Task: estimate the r2SCAN result for tetragonal Sn3HgMg4S6Te2 [I4mm, no. 107] (remark: doubtful: the cell and its end members may not have kept one structure).
Answer: energy of mixing from Hg2Mg2S3Te and Sn2Mg2S3Te in the P4mm structure -2.783 meV/atom